{"compound": "MgZnO2", "space_group": "Pmn21", "system": "+1% biaxial strain in the (001) plane, other dimensions held", "method": "rigid-ion Morse (force field)", "energy difference ΔE with respect to the unstrained lattice [meV/atom]": 2.194, "half-trace of the in-plane stress tensor (compression negative) [GPa]": 2.773}
{"compound": "Si2CGe", "space_group": "P-4m2", "system": "-1% biaxial strain in the (001) plane", "method": "PET-OMat-S (machine-learned potential)", "energy difference ΔE with respect to the unstrained lattice [meV/atom]": 1.329, "half-trace of the in-plane stress tensor (compression negative) [GPa]": -1.408}
{"compound": "ordered Ge₀.₇₅Si₀.₂₅", "space_group": "P4̄m2, tetragonal", "system": "-1% biaxial strain in the (100) plane", "method": "GFN1-xTB (tight binding)", "energy difference ΔE with respect to the unstrained lattice [meV/atom]": 2.057, "half-trace of the in-plane stress tensor (compression negative) [GPa]": -1.383}
{"compound": "strontium cerate", "space_group": "P3m1, trigonal", "system": "-1% biaxial strain in the (0001) plane", "method": "PBEsol+U", "energy difference ΔE with respect to the unstrained lattice [meV/atom]": 2.420, "half-trace of the in-plane stress tensor (compression negative) [GPa]": -2.568}
{"compound": "MgZn₂O₃", "space_group": "Cmc2₁, orthorhombic", "system": "-1.6% uniaxial strain along [010]", "method": "PBE", "energy difference ΔE with respect to the unstrained lattice [meV/atom]": 1.306, "axial stress under uniaxial loading (tensile positive) [GPa]": -1.911}
{"compound": "Ga4N2PAs", "space_group": "I-42m", "system": "+3% biaxial strain in the (110) plane", "method": "PBEsol+D3", "energy difference ΔE with respect to the unstrained lattice [meV/atom]": 18.75, "half-trace of the in-plane stress tensor (compression negative) [GPa]": 6.165}
{"compound": "ordered Ga₀.₅Al₀.₅As", "space_group": "P3m1, trigonal", "system": "+1.2% biaxial strain in the (0001) plane", "method": "GFN1-xTB (tight binding)", "energy difference ΔE with respect to the unstrained lattice [meV/atom]": 2.679, "half-trace of the in-plane stress tensor (compression negative) [GPa]": 1.529}
{"compound": "Co₂AlPb₂", "space_group": "P3̄m1, trigonal", "system": "+2% biaxial strain in the (0001) plane, other dimensions held", "method": "MACE-MPA-0 (machine-learned potential)", "remark": "doubtful: it relaxed to a cell whose proportions differ from the given one's by over 8%", "energy difference ΔE with respect to the unstrained lattice [meV/atom]": 7.635, "half-trace of the in-plane stress tensor (compression negative) [GPa]": 2.834}